* CdHf(PO4)2 (#12): r2SCAN electron density of states mass 0.63 m_e, effective density of conduction states at 300 K 1.3e+19 per cm³, distance to the next conduction band 0.80 eV, hole mass 3.0 m_e, hole density of states mass 3.4 m_e, effective density of valence states at 300 K 1.6e+20 per cm³
* Cr(SO4)F (#2): r2SCAN+U electron density of states mass 6.7 m_e, effective density of conduction states at 300 K 4.3e+20 per cm³, distance to the next conduction band of its spin 0.01 eV, hole mass 7.1 m_e, hole density of states mass 10 m_e, effective density of valence states at 300 K 8e+20 per cm³
* Cs2KCd2Cl7 (I4/mmm): r2SCAN+rVV10 electron density of states mass 0.54 m_e, effective density of conduction states at 300 K 9.9e+18 per cm³, distance to the next conduction band 1.18 eV, hole mass 2.0 m_e, hole density of states mass 10 m_e, effective density of valence states at 300 K 8e+20 per cm³
* Cs2NaMoF6 (#225): r2SCAN+U electron density of states mass 13 m_e, effective density of conduction states at 300 K 1.1e+21 per cm³, distance to the next conduction band of its spin 0.00 eV, distance to the conduction bottom of the other spin 0.00 eV, hole mass 17 m_e, hole density of states mass 23 m_e
* C2H4O2N2 (P21/c): r2SCAN+rVV10 electron density of states mass 1.3 m_e, effective density of conduction states at 300 K 3.6e+19 per cm³, distance to the next conduction band 0.69 eV, hole mass 3.0 m_e, hole density of states mass 4.3 m_e, effective density of valence states at 300 K 2.2e+20 per cm³
* MgPtCm2O6 (#14): r2SCAN electron density of states mass 4.1 m_e, effective density of conduction states at 300 K 2.1e+20 per cm³, distance to the next conduction band of its spin 0.00 eV, hole mass 3.6 m_e, hole density of states mass 6.3 m_e, effective density of valence states at 300 K 4e+20 per cm³
* barite-type BaBeF4: r2SCAN electron density of states mass 0.54 m_e, effective density of conduction states at 300 K 1e+19 per cm³, distance to the next conduction band 0.69 eV, hole mass 16 m_e, hole density of states mass 20 m_e, effective density of valence states at 300 K 2.2e+21 per cm³
* Fe2B2O5 (#2): r2SCAN+U electron density of states mass 1.2 m_e, effective density of conduction states at 300 K 3.4e+19 per cm³, distance to the next conduction band of its spin 0.17 eV, hole mass 14 m_e, hole density of states mass 15 m_e, effective density of valence states at 300 K 1.5e+21 per cm³